rev-vdW-DF2//r2SCAN+rVV10 gives the removal of one surface atom as WF6(g) on clean W(100) surface after uptake of 20.0 F atoms/nm² (surface unit cell of 0.80 nm²) (remark: not checked against measurements; a rebuilt layer, which a real surface needn't reach; an upper bound; r2SCAN+rVV10's magnetism here may be an artefact) an energy of removal at the most favourable site found, using surface ligands where any are needed of 0.16 eV. r2SCAN+rVV10 predicts that the removal of one surface atom as Ag(g) on initially bare Ag(111), after adsorbing 10.4 S per nm² (0.86 nm² cell) (remark: not checked against measurements; a rebuilt layer, which a real surface needn't reach; an upper bound) has an energy of removal at the most favourable site found, using surface ligands where any are needed of 3.42 eV. HSE06//r2SCAN+rVV10 gives the removal of one surface atom as TiCl4(g) on initially bare anatase TiO2(001), after adsorbing 5.5 HCl per nm² (1.28 nm² cell) (remark: not checked against measurements; a rebuilt layer, which a real surface needn't reach; an upper bound; the starting surface has a lower form) an energy of removal at the most favourable site found, using surface ligands where any are needed of 2.26 eV. HSE06//r2SCAN+rVV10 gives the removal of one surface atom as SiH(g) on Si0.5Ge0.5(100)-p(2×2) buckled dimers + 1.6 H/nm² (adsorbed on the bare surface) (surface unit cell of 1.23 nm²) (remark: not checked against measurements; an upper bound; one random arrangement of the alloy) an energy of removal at the most favourable site found, using surface ligands where any are needed of 6.21 eV.